Calculated properties

Within r2SCAN+rVV10, t-phase HfO<sub>2</sub> (P42/nmc) with 6.25% La (cation-site basis) and 1.56% compensating O vacancies (O-site basis) (fully relaxed Hf<sub>30</sub>La<sub>2</sub>O<sub>63</sub> supercell, one special quasi-random structure) (remark: the tetragonal cell is distorted, and is tetragonal only on average) is found to have a ρ of 10.230 g/cm3 and an effective frequency of the polar lattice vibrations of 210 cm⁻¹.
solid Ag2(C10H19N2)2 (C10H19N2 has SMILES CC(C)(C)N=C1CCC(C)(C)[N-]1) (molecular solid crystallizing in P21/c, primitive cell containing 2 formula units) was studied in rev-vdW-DF2, where its mass density equals 1.656 g/cm3 and its lattice repeat distance along the unique axis equals 9.546 Å.
organosilicate glass (SiCOH) with CH2 as a quarter of its bridges was studied in r2SCAN+rVV10 (remark: the glass is a bond-switching model), where its ρ equals 1.85 g/cm3.
Within rev-vdW-DF2, solid Ru(C5F5)(C5H5) (C5F5 has SMILES Fc1c(F)c(F)[c-](F)c1F) (hypothetical P21/m molecular crystal with 2 formula units in the primitive cell, packing taken from the Fe analog) is found to have a mass density of 2.275 g/cm3, a lattice repeat distance along the unique axis of 10.536 Å and a lowest optical phonon frequency at Γ of 19 cm⁻¹.
Within PBEsol, amorphous Ta<sub>54</sub>C<sub>36</sub>N<sub>10</sub> (a-Ta<sub>54</sub>C<sub>36</sub>N<sub>10</sub>) (melt-and-quench method) (remark: some light atoms bonded to each other; one sample is partly crystalline; a learned potential made the glass) is found to have a ρ of 13.9 g/cm3.
Si-substituted Hf<sub>0.5</sub>Zr<sub>0.5</sub>O<sub>2</sub> (monoclinic, P21/c) with a Si cation fraction of 6.25% (ε<sub>xx</sub> = ε<sub>yy</sub> = -2% referred to the polar phase's (111) plane, this phase's own lowest-energy orientation, one SQS realization, Hf<sub>15</sub>Zr<sub>15</sub>Si<sub>2</sub>O<sub>64</sub>) was studied in r2SCAN+rVV10 (remark: the monoclinic phase is strongly distorted), where its ρ equals 7.761 g/cm3 and its effective frequency of the polar lattice vibrations equals 311 cm⁻¹.
Within r2SCAN+rVV10, magnesium- and molybdenum-codoped wurtzite AlN, with 6.25% and 2.08% of cation sites occupied, respectively (fully relaxed Al<sub>44</sub>Mg<sub>3</sub>MoN<sub>48</sub> supercell, one special quasi-random structure) is found to have a ρ of 3.320 g/cm3, an effective polar phonon frequency for E ⊥ c of 654 cm⁻¹ and an effective polar phonon frequency for E ∥ c of 585 cm⁻¹.
Ti-substituted ZrO<sub>2</sub> (monoclinic, P21/c) with a Ti cation fraction of 12.5% (ε<sub>xx</sub> = ε<sub>yy</sub> = -2% referred to the polar phase's (001) plane, this phase's own lowest-energy orientation, one SQS realization, Zr<sub>28</sub>Ti<sub>4</sub>O<sub>64</sub>) was studied in r2SCAN+rVV10, where its ρ equals 5.861 g/cm3 and its effective frequency of the polar lattice vibrations equals 353 cm⁻¹.
Within r2SCAN+rVV10, Ge-doped t-ZrO<sub>2</sub> (P42/nmc, 6.25% Ge on cation sites) (ε<sub>xx</sub> = ε<sub>yy</sub> = +3% referred to the polar phase's (111) plane, this phase's own lowest-energy orientation, one SQS realization, Zr<sub>30</sub>Ge<sub>2</sub>O<sub>64</sub>) (remark: the tetragonal cell is distorted, and is tetragonal only on average) is found to have a ρ of 5.873 g/cm3 and an effective frequency of the polar lattice vibrations of 244 cm⁻¹.
Pca2₁ ZrO<sub>2</sub> with 6.25% Ti on the cation sites ((001) layer biaxially strained by -1%, one Zr<sub>30</sub>Ti<sub>2</sub>O<sub>64</sub> quasirandom cell, no configurational averaging) was studied in r2SCAN+rVV10, where its ρ equals 6.038 g/cm3 and its effective frequency of the polar lattice vibrations equals 305 cm⁻¹.
Within r2SCAN+rVV10, tetragonal (P42/nmc) HfO2 (clamped to the polar phase's (001) plane at 0% biaxial strain, in its own lowest orientation) is found to have a ρ of 10.553 g/cm3 and an effective frequency of the polar lattice vibrations of 138 cm⁻¹.
Randomly distributed N interstitials in MoSi<sub>2</sub> (I4/mmm, no. 139) (5.8 for every 100 atomic sites of the perfect crystal) was studied in PBEsol, where its mass density equals 6.20 g/cm3 and its volume dilatation referred to a perfect lattice of as many sites (uncertain by no less than 0.5 percentage points) equals 4.0 %.
tetragonal (P42/nmc) HfO2 with Al on 12.5% of the cation sites and F on 6.25% of the anion sites (stress-free, one quasi-random Hf28Al4O60F4 cell) was studied in r2SCAN+rVV10 (remark: the tetragonal cell is distorted, and is tetragonal only on average), where its ρ equals 9.747 g/cm3.
Within RPBE on rescaled r2SCAN cells, amorphous Ta4N5 (without spin) (remark: not checked against measurements; a learned potential made the glass) is found to have a ρ of 11.89 g/cm3.
Pca2₁ HfO<sub>2</sub> with 6.25% Ce on the cation sites ((001) layer biaxially strained by -2%, one Hf<sub>30</sub>Ce<sub>2</sub>O<sub>64</sub> quasirandom cell, no configurational averaging) was studied in r2SCAN+rVV10, where its ρ equals 10.559 g/cm3 and its effective frequency of the polar lattice vibrations equals 321 cm⁻¹.
Within r2SCAN+rVV10, the polar Pca2₁ phase of HfO<sub>2</sub> with 3.12 cat.% La and F on 1.56% of anion sites (fully relaxed Hf<sub>31</sub>LaO<sub>63</sub>F supercell, one special quasi-random structure) is found to have a ρ of 10.373 g/cm3 and an effective frequency of the polar lattice vibrations of 305 cm⁻¹.